Calculated properties

one added water molecule (whole or as two hydroxyls) in amorphous In-Ga-Zn oxide (In:Ga:Zn = 2:1:2), at a site beside a void where it rests at charge 0 as two hydroxyls, with O bonded to In at 2.19 Å, Zn at 2.24 Å, In at 2.28 Å, and O bonded to Zn at 2.07 Å, Zn at 2.15 Å, In at 2.23 Å | HSE06 (relaxed in HSE06) (remark: a learned potential made the glass; not checked against measurements, and a related check on crystals missed; one site in one model) | dissociation energy ΔE_diss (intact molecule → two hydroxyls) -0.06 eV
β-Si3N4(0001) with 6.0 OH and 6.0 NH per nm², reaction O-H* + Ru(PhEt)(Et-chd) → O-Ru(Et-chd)(PhEt·H)* (Ru(PhEt)(Et-chd) = (1-ethyl-1,4-cyclohexadiene)(ethylbenzene)ruthenium), 1.50 nm² cell, gas at 10 Pa | transition-state theory on ωB97M-V//r²SCAN+rVV10 (remark: r2SCAN+rVV10 missed its lab check on sticking probabilities; a lower path may exist; the product can fall back, so it assumes a further step that takes 1 s; the slab has a lower form; with estimated vibrations) | log10(net TOF / s⁻¹) at 150 °C, without competing reactions -14.5 | log10(net TOF / s⁻¹) at 250 °C, without competing reactions -14.8 | log10(net TOF / s⁻¹) at 350 °C, without competing reactions -15.1 | log10(net TOF / s⁻¹) at 450 °C, without competing reactions -15.2
Cd–Os pair (neutral atoms, isolated), lowest-energy state found, with respect to the isolated atoms | scalar-relativistic PBE0 (remark: not checked against measurements) | pair potential V(r) at r = 0.4 Å 8093.1 eV | pair potential V(r) at r = 0.45 Å 5597.3 eV | pair potential V(r) at r = 0.5 Å 3985.5 eV | pair potential V(r) at r = 0.6 Å 2174.7 eV | pair potential V(r) at r = 0.7 Å 1246.5 eV | pair potential V(r) at r = 0.8 Å 728.9 eV
amorphous In-Ga-Zn oxide (In:Ga:Zn = 4:2:3), O atom (bonded to 1 In, 1 Ga and 1 Zn; 2.82 Å from the defect) at an O vacancy holding two H (charge +2; as one H on metal and a hydroxyl; the missing O was bonded to 1 In, 1 Ga and 2 Zn; nearest metals Ga at 1.8 Å, Zn at 2.1 Å, In at 2.5 Å, Zn at 2.9 Å and Zn at 3.5 Å) | LAK on r²SCAN geometries (remark: such values missed their lab check; a learned potential made the glass) | ¹⁷O QCC (C_Q) 4.70 MHz
Cu (Fm3̄m, no. 225), cleavage along a (111) plane doped with Pb at Cu sites, 4.52 Pb atoms/nm² (1 per 4 primitive surface cells), charge-neutral supercell, cleaved between atomic layers 2.06 Å apart | r2SCAN | decohesion energy without relaxation at a separation of 0.25 Å beyond the equilibrium interplanar spacing 0.199 J/m² | decohesion energy without relaxation at a separation of 0.45 Å beyond the equilibrium interplanar spacing 0.468 J/m² | decohesion energy without relaxation at a separation of 0.65 Å beyond the equilibrium interplanar spacing 0.746 J/m² | decohesion energy without relaxation at a separation of 0.9 Å beyond the equilibrium interplanar spacing 1.055 J/m² | decohesion energy without relaxation at a separation of 1.4 Å beyond the equilibrium interplanar spacing 1.499 J/m² | decohesion energy without relaxation at a separation of 2.2 Å beyond the equilibrium interplanar spacing 1.823 J/m²
SiOCH modeled as methylated amorphous SiO₂ with 2.8 Si-CH₃ and 1.4 OH groups per nm², following O-H* + MoO₂Br₂ → O-MoO₂Br* + HBr, reaction MoO2Br* + H2 → MoHOBr(OH)*, 1.45 nm² supercell, gas pressure 10 Pa | transition-state theory on r²SCAN+rVV10 (remark: not checked against measurements; one patch of a glass that a learned potential made; the product can fall back, so it assumes a further step that takes 1 s; the slab may have a lower form; with estimated vibrations) | log10(net TOF / s⁻¹) at 150 °C, without competing reactions -18.3 | log10(net TOF / s⁻¹) at 250 °C, without competing reactions -17.0 | log10(net TOF / s⁻¹) at 350 °C, without competing reactions -16.1 | log10(net TOF / s⁻¹) at 450 °C, without competing reactions -15.5
Ca2AgSi3 (Fmmm), r2SCAN structure, axes a < b < c | r²SCAN + Boltzmann transport with a constant mean free path (remark: this method missed its lab check; the mean Hall coefficient's sign depends on the scattering that is assumed; the bands' parts of the mean Hall coefficient nearly cancel, so unequal scattering could change even its sign; so anisotropic that a polycrystal's value can lie far from the mean) | 295 K ordinary Hall coeff. (low field, B along a, − for electrons, + for holes) -1.85 ×10⁻¹⁰ m³/C | ordinary Hall effect (OHE) coefficient in a weak b-axis magnetic field at 295 K (negative for electrons) -16.5 ×10⁻¹⁰ m³/C | ordinary part of the weak-field Hall coefficient at 295 K for H//c (RH < 0 if electron-like) 13.3 ×10⁻¹⁰ m³/C | direction-averaged ordinary low-field Hall coefficient RH at 295 K (negative for electrons) -1.67 ×10⁻¹⁰ m³/C
hafnium silicide HfSi₂ (Cmcm, no. 63), Si-on-Hf antisite defect (Si_Hf) | r²SCAN + dilute-defect thermodynamics (remark: not checked against measurements) | effective defect formation energy in the stoichiometric compound at low temperature 1.72 eV
amorphous multicomponent oxide with In, Ga and Zn cations in a mole ratio of 1:3:6, O atom (bonded to 2 In and 1 Ga at 1.88 to 2.21 Å), defect-free, melt-quenched sample 2 | r2SCAN (remark: such values missed their lab check; a learned potential made the glass; the sign means little, as η is near 1) | ¹⁷O QCC (C_Q) 1.97 MHz | ηQ 0.95
otherwise H-covered 4H-SiC(0001) with bilayer steps, reaction C2H4(g) → C2H4* (addition to dangling bonds; one C atom bonds to the bare site) at a bare C atom at a step's edge, a neighbouring C bears H, 2.62 nm² cell | transition-state theory on r²SCAN+rVV10 (remark: this method missed its lab check on barriers) | base-10 logarithm of the per-site rate (s⁻¹, per free site) of barrier crossing from the gas at 1 Torr and 1100 °C 1.8 | base-10 logarithm of the per-site rate (s⁻¹, per free site) of barrier crossing from the gas at 1 Torr and 1350 °C 2.0 | base-10 logarithm of the per-site rate (s⁻¹, per free site) of barrier crossing from the gas at 1 Torr and 1600 °C 2.2
cubic NiP₂ (Pa3̄, no. 205), cell and coordinates from the r²SCAN meta-GGA | r2SCAN (remark: its Fermi surface is small, so slight doping could change this greatly; it has a gap, or nearly one, in some functional, so may be no metal) | ⟨vF⟩ 2.74 ×10⁵ m/s
a-InGaZnO₄ (low density, 5.24 g/cc), O atom (bonded to 2 Ga and 1 Zn at 1.83 to 2.09 Å), defect-free, melt-quenched sample 5 | r²SCAN with semicore states (remark: such values missed their lab check; a learned potential made the glass) | ¹⁷O QCC (C_Q) 4.63 MHz
rock-salt TaC (Fm3̄m, no. 225), Ta monovacancy (V_Ta) | RPBE (remark: not checked against measurements) | Ω_rel -2.7 Å^3 | formation energy sensitivity to equibiaxial tensile strain in the (001) plane, ∂E_form/∂ε 86 meV/% | dE_f/dε (uniaxial stress ∥ [100], tensile ε > 0) 37 meV/%
a shorted capacitor of tetragonal (P4mm) PbTiO3 (001) between SrO-ended SrRuO3(001) electrodes, 17 cation planes thick, ending in TiO2, cubic perovskite SrRuO3 strained to fit the film, abrupt single-domain model, with Hf in place of all the outermost cations at its top interface, at the top electrode | PBEsol on r²SCAN+rVV10 geometries (remark: the same calculation in r2SCAN+rVV10 missed its lab check; sensitive to spin; a band edge is near the Fermi level in r2SCAN+rVV10, so carriers may spill into the film; carriers spilled into the film in r2SCAN+rVV10, so barriers and fields reflect a pinned band edge, not the interface; includes any change in the interface's bonding) | change in electron Schottky barrier height on polarization reversal (P away from minus toward the electrode) 0.84 eV
C₂H₂ on the Si(100)-(2×1):H surface, one H on every dimer atom, coverage 0.85 per nm², reacted: 2 of its C on 1 Si, inserted into a surface bond, and in the surface 1 Si-Si bond opened | HSE06-D3//r²SCAN+rVV10 (remark: not checked against measurements; other products may be lower) | ΔE_ads, reactive, from the gas phase (exothermic < 0) -2.23 eV
the gas-phase dissociative electron attachment e⁻ + BH2I → BHI + H⁻ | CCSD(T)//ωB97X-D3(BJ) (remark: not checked against measurements) | thermochemical threshold at 0 K 3.67 eV
Cu₂O(100) surface bearing 5.6 bridging OH groups per nm², representing the native oxide of copper, reaction O-H* + SiMe3(NMe2) → O-SiMe3* + HNMe2 (SiMe3(NMe2) = (dimethylamino)trimethylsilane), 1.43 nm² of surface per supercell | r²SCAN+rVV10 | H–N separation at the saddle point for the bond that forms 1.05 Å | Si–O separation at the saddle point for the bond that forms 2.33 Å | dTS(O–H) of the bond cleaved in the reaction 1.71 Å | dTS(Si–N) of the bond cleaved in the reaction 1.90 Å | lower bound on the imaginary frequency of the transition state 105 cm⁻¹ | ZPE(TS) − ZPE(separated reactants) 0.08 eV
the reaction MoCl5(g) + 13/4 SiH3N(CH3)2(g) → MoSi2(s) + 5/4 SiCl4(g) + 13/4 CH3NCH2(g) + 13/2 H2(g) | rev-vdW-DF2 (remark: this method missed its lab check, putting depositions too far uphill) | ZPE-uncorrected reaction energy (electronic energies only) -0.26 eV | free energy change of the reaction at 200 °C, 1 bar of each gas -4.67 eV | free energy change of the reaction at 300 °C, 1 bar of each gas -5.43 eV | free energy change of the reaction at 400 °C, 1 bar of each gas -6.20 eV
the gas-phase ion-pair formation e⁻ + MoOCl2 → MoCl2⁺ + O⁻ + e⁻ | CCSD(T)//ωB97X-D3(BJ) (remark: not checked against measurements; some of this molecule's thresholds have a large triples correction) | thermochemical threshold at 0 K 14.02 eV
gas-phase reaction Ti(nPr)(NMe2)3 → TiH(NMe2)3 + propene | CCSD(T)//PBE0-D3(BJ) (remark: not checked against measurements) | HTS − H_reactants at 298 K, single step 143.0 kJ/mol
aqueous-phase scission of the silicon–oxygen bond in Si(OH)₃-OSiF₃ (a molecular model for SiO₂) by H₃PO₄, microsolvated by 3 extra waters, 1 mol/L etchant, associative route | ωB97M-V/SMD//B3LYP-D4 (remark: this method missed its lab check) | gas-phase electronic component of the free-energy barrier at 25 °C -98.1 kJ/mol | implicit-solvent correction to the activation free energy at 25 °C 95.8 kJ/mol | ΔZPE‡ at 25 °C 10.5 kJ/mol | ΔH‡_thermal (25 °C, excl. ZPE) -6.1 kJ/mol | entropy correction (-TΔS) to the Gibbs activation energy at 25 °C 69.1 kJ/mol
clean Si(001)-(2×1) with one subsurface Ge atom just below the reaction site, reaction PH3(g) → PH2* + H* (dissociative adsorption) at the two atoms of one dimer (bare Si and bare Si), slab model with a 2.36 nm² lateral cell | transition-state theory on RPBE//r²SCAN+rVV10 (remark: r2SCAN+rVV10 missed its lab check on barriers) | log₁₀ of the first-order rate constant for reaction from the adsorbed state, in s⁻¹, at 1000 °C 10.3
monoclinic Ga₂O₃, As replacing O (As_O), O site with 3 Ga ligands, mean bond length 1.87 Å, net spin moment 1 μB when the charge is +2 and 0 μB when it is +1, metastable geometry at charge +2 | DD-r²SCAN + one-dimensional multiphonon theory with HSE06 coupling (remark: one charge is never the lowest (negative U); from an extrapolated curve; other routes probably dominate; depends on where the coupling is taken; such values missed their lab check badly, and real capture can be far faster) | direct multiphonon-emission cross section for conduction-band electron capture at 300 K, q = +2 1.2e-24 cm²
adsorbate-free TiN(100), ordered monolayer of the phosphonic acid C12H27O3P (R-PO(OH)2 → RPO3* + H2, R = dodecyl), 3.2 molecules per square nanometre, with 2 in the computational cell | rev-vdW-DF2 (remark: not checked against measurements) | SAM formation energy per molecule vs the unfunctionalized surface and gas-phase precursor (negative if exothermic) -3.90 eV | reaction energy per unit area relative to the uncoated surface and gas-phase molecules (negative = favorable) -12.5 eV/nm² | WF of the uncoated surface 3.18 eV
(CH₃)₃CNH₂ adsorbate on the silicon-terminated (112) face of tetragonal-phase WSi₂ | rev-vdW-DF2 (remark: this method missed its lab check) | ΔE_ads (negative for stable adsorption) -1.41 eV | energy of formation from CH₄(g), NH₃(g) and H₂(g) 1.19 eV
gas-phase reaction Ir(cod)Cp → Ir(cod) + Cp, cod: 1,5-cyclooctadiene | a collision-limit estimate on ωB97M-V//PBE0-D3(BJ) with Lindemann falloff (remark: not checked against measurements) | log₁₀ kub (s⁻¹), upper bound at T = 300 °C and p(N₂) = 100 Pa -23.1
unpassivated Si(111)-2×2 surface with silicon adatoms, neutral P atom on Si's site, slab model with a 1.54 nm² lateral cell | rev-vdW-DF2//r²SCAN+rVV10 (remark: r2SCAN+rVV10 missed its lab check) | segregation energy from the sixth atomic layer to an adatom's place (negative if favourable) -0.22 eV | segregation energy from the sixth atomic layer to the top atomic layer (a site that bears an adatom) (negative if favourable) -0.36 eV | segregation energy from the sixth atomic layer to the top atomic layer (a threefold site) (negative if favourable) -1.11 eV | segregation energy from the 6th to the 2nd atomic layer, negative if favorable -0.41 eV | E_seg (layer 6 → layer 3), negative if favorable -0.32 eV
an interstitial O2 molecule in amorphous In-Ga oxide (In:Ga = 1:1), Fermi level at the conduction band minimum, against O2 gas | r2SCAN (remark: a learned potential made the glass; not checked against measurements, and a related check on crystals missed; without dispersion) | std. dev. of E_form over sites bordering voids at charge 0 0.37 eV | std. dev. of E_form over sites bordering voids at charge -1 0.28 eV | std. dev. of E_form over sites bordering voids at charge -2 0.51 eV
Y-doped antipolar orthorhombic Pbca Hf₀.₅Zr₀.₅O₂ with 6.25% Y on the cation sites and 1.56% charge-compensating O vacancies on the O sites, epitaxially strained to the (001) plane of the polar phase at -1% biaxial strain, in its own lowest-energy orientation, single Hf₁₅Zr₁₅Y₂O₆₃ SQS | r2SCAN (remark: not checked against measurements) | smallest of the three pseudocubic lattice parameters 5.016 Å | bpc (apc ≤ bpc ≤ cpc) 5.131 Å | longest pseudocubic axis 5.225 Å
one molecule of HCl on a freestanding graphene monolayer missing one six-membered ring, with one hydrogen atom on each of the 6 pore-edge atoms, bound by physisorption | r²SCAN+rVV10 | vertical distance from the center of mass (COM) to the sheet's midplane 2.41 Å | in-plane distance from the molecule's centre of mass to the defect centre 0.61 Å | angle between the line from the molecule's Cl to its H and the normal that points away from the sheet 114 degrees | Bader net charge Q_mol on the molecule 0.00 e | closest H(molecule)···C(sheet) contact 2.41 Å | shortest distance from the molecule's H to the sheet's H 2.27 Å
solid Zn(C11H22N2PS2)2 (C11H22N2PS2 has SMILES CC(C)P([S-])(=NC(=S)N1CCCC1)C(C)C), ordered representation of a disordered molecular crystal, in space group P21/c, primitive cell containing 4 formula units | r²SCAN+rVV10//rev-vdW-DF2 (remark: the same calculation in rev-vdW-DF2 missed its lab check on differences between like compounds) | energy of sublimation in the static-lattice approximation 211.1 kJ/mol | estimated sublimation enthalpy ΔH_sub at 298 K (static ΔE_sub − 2RT) 206.1 kJ/mol
surface reaction CCO_ads → CO_ads + C_ads over Co(0001) | RPBE//rev-vdW-DF2 (remark: not checked against measurements) | reaction energy at infinite separation of the adsorbed species 0.20 eV